Compound & Case & Functional & Remark & Length of the longest Si-H bond within the adsorbed species [Å] \\
\hline
SiH$_{2}$Cl adsorbed on the CH$_{3}$CH(CH$_{3}$)O-precovered, Si-terminated C54-TiSi$_{2}$(111) surface (4.4 CH$_{3}$CH(CH$_{3}$)O/nm²) & slab area 1.36 × 10⁻¹⁴ cm² per cell & rev-vdW-DF2 & the surface itself rearranges; the layer rearranges into a higher form than its reference, and a lower one may exist; the layer has a lower arrangement that the search missed; the search may have missed a lower arrangement of the layer & 1.86 \\